First-principles data

Q: What does r2SCAN+rVV10 give for Re8Ge in No. 139?
A: The calculated Eg is 0.0 eV.

Task: estimate the MACE-MPA-0 (machine-learned potential) result for AlCuCoRu in No. 99.
Answer: bulk modulus B 183 GPa

Q: What does SG4 give for TlLa5Se4 in No. 87?
A: The volume is 28 Å^3/atom.

Task: estimate the HISS result for IrRbS2 in No. 164.
Answer: electron effective mass 0.43 m_0

Q: What does DFT (PBEsol) give for Ni5Ti in No. 65 ((001)-plane biaxial strain: +0.75%)?
A: The volume is 11 Å^3/atom.

Task: estimate the HSE06 hybrid DFT result for Zr2CuSb3 in No. 115.
Answer: calculated Eg 0.0 eV

Task: estimate the HSE06 hybrid DFT result for Te (tellurium) in No. 221 (under 6 GPa pressure).
Answer: mean density of states in a window of roughly ±0.2 eV centred on EF 0.424 states/eV per atom and ⟨vF⟩ 19.55 10⁵ m/s

Task: estimate the vdW-DF2 result for VMo3S8 in No. 25.
Answer: mean density of states in a window of roughly ±0.4 eV centred on EF 0.344 states/eV per atom